LDA predicts that Ti₂Si₃ (P6₃/mmc, #194) has a density of states within about 0.4 eV of the Fermi level of 0.574 states/eV per atom.
r2SCAN+rVV10 predicts that La₂ZrPd₉ (P4/mmm, #123) has a density of states within about 0.4 eV of the Fermi level of 0.211 states/eV per atom.